{"compound": "short-circuited Pt(111)/Hf0.5Zr0.5O2(111)/Pt(111) capacitor with the film in the ferroelectric Pca2_1 phase", "system": "6 cation planes thick, ordered alloy, fcc Pt strained to fit the film, abrupt single-domain model, polarization counted from cubic fluorite, with W in place of all the outermost cations and 1 O added for each outermost cation at its top interface, polarized away from the top interface, at the interface that the polarization points away from", "method": "r2SCAN+rVV10", "remark": "not checked against measurements; an electrode reconstructed; the film became distorted at an interface; the film reconstructed here", "surface density of contacts between the film's O and the electrode's Pt [per nm²]": 8.8, "length of the shortest contact between oxygen in the film and platinum in the electrode [Å]": 2.07, "average length of interfacial contacts between O atoms of the film and Pt atoms of the electrode [Å]": 2.13}